Computed values

* C23H6F10O2S2 (P-1), pressure: 2 GPa: rVV10 (remark: doubtful) harmonic mean of the directional hole effective masses 2.271 m₀
* LaHf (Pm-3m): DFT (r2SCAN) (remark: doubtful) DOS near EF (about ±0.2 eV) 1.232 states/eV per atom, avg. Fermi velocity vF 3.053 10⁵ m/s
* La2Ag3AlSn4 (P-4m2): PET-OMAD-S (machine-learned potential) (remark: without LO-TO splitting) highest Γ-point phonon frequency 244 cm^-1
* ScCuP2Se6 (P-31c): r²SCAN+D3(BJ) crystal density 4.644 g cm⁻³, mean NN distance 2.292 Å, unit-cell parameter a 6.334 Å, length of lattice vector c 13.26 Å, average Cu-site bond length (6 nearest neighbors) 2.695 Å
* Au2AgPd2Zn2 (C2/m): DFT (r2SCAN) DOS near EF (about ±0.2 eV) 0.273 states/eV per atom, polycrystalline shear modulus in the Voigt-Reuss-Hill approximation 27.49 GPa, VRH Young's modulus 77.28 GPa, polycrystalline Poisson's ratio ν (Hill average) 0.406, longitudinal sound speed in the polycrystalline material 3.670 km s⁻¹, polycrystalline transverse sound velocity 1.463 km s⁻¹
* K2CdSnBr6 (R3): AM05 harmonic mean of the directional hole effective masses 0.899 m₀, polycrystalline shear modulus in the Voigt-Reuss-Hill approximation 6.53 GPa, VRH Young's modulus 17.78 GPa, C11 34.37 GPa, C12 20.84 GPa
* Pb3Sb2O8 (C2/m), +3% biaxial strain in the (001) plane, other dimensions held: rev-vdW-DF2 average electron effective mass 0.38 m₀
* dimolybdenum nitride (I41/amd), uniaxially strained by +2.4% along [110]: MS1 reflectivity R(λ = 589 nm) 57.21 %, n(589 nm) 4.347, k at 589 nm 3.471, n(193 nm) 1.590, k at 193 nm 2.482